- 6-layer WSe2 film with AbA CaC AbA CaC AbA BcB layer stacking, sites lettered from the bottom, anions in capitals: rev-vdW-DF2 with spin-orbit coupling (remark: not checked against measurements) difference in mean electrostatic potential at the atomic sites (layer 2 minus layer 1, counted from the bottom) 60.0 mV, difference in mean electrostatic potential at the atomic sites (layer 3 minus layer 2, counted from the bottom) -49.4 mV, difference in mean electrostatic potential at the atomic sites (layer 4 minus layer 3, counted from the bottom) 49.4 mV, difference in mean electrostatic potential at the atomic sites (layer 5 minus layer 4, counted from the bottom) -51.8 mV, difference in mean electrostatic potential at the atomic sites (layer 6 minus layer 5, counted from the bottom) -61.5 mV
- a 5-layer stack of MoSe2 in AbA CaC AbA BcB CaC stacking, sites lettered from the bottom, anions in capitals: rev-vdW-DF2 with spin-orbit coupling (remark: not checked against measurements) difference in mean electrostatic potential at the atomic sites (layer 2 minus layer 1, counted from the bottom) 61.0 mV, difference in mean electrostatic potential at the atomic sites (layer 3 minus layer 2, counted from the bottom) -52.5 mV, difference in mean electrostatic potential at the atomic sites (layer 4 minus layer 3, counted from the bottom) -54.7 mV, difference in mean electrostatic potential at the atomic sites (layer 5 minus layer 4, counted from the bottom) -63.1 mV
- GaS multilayer of 4 layers stacked AbbA-CaaC-AccA-CbbC, sites lettered from the bottom, anions in capitals: r2SCAN+rVV10 (remark: not checked against measurements) difference in mean electrostatic potential at the atomic sites (layer 2 minus layer 1, counted from the bottom) 17.0 mV, interlayer charge transfer (electrons moving from layer 1 up to layer 2) -0.54 ×10¹² cm⁻², difference in mean electrostatic potential at the atomic sites (layer 3 minus layer 2, counted from the bottom) 0.0 mV, interlayer charge transfer (electrons moving from layer 2 up to layer 3) 0.00 ×10¹² cm⁻², difference in mean electrostatic potential at the atomic sites (layer 4 minus layer 3, counted from the bottom) -17.0 mV, interlayer charge transfer (electrons moving from layer 3 up to layer 4) 0.54 ×10¹² cm⁻²
- 4L GaSe (AbbA/BaaB/AccA/CaaC), sites lettered from the bottom, anions in capitals: rev-vdW-DF2 with spin-orbit coupling (remark: not checked against measurements) difference in mean electrostatic potential at the atomic sites (layer 2 minus layer 1, counted from the bottom) 12.8 mV, difference in mean electrostatic potential at the atomic sites (layer 3 minus layer 2, counted from the bottom) -24.7 mV, difference in mean electrostatic potential at the atomic sites (layer 4 minus layer 3, counted from the bottom) -11.5 mV